Crystal	Symmetry	System	Method	Static permittivity
NaLuO2	No. 194	-1% uniaxial strain along [1-100]	DFT-PBEsol	14.7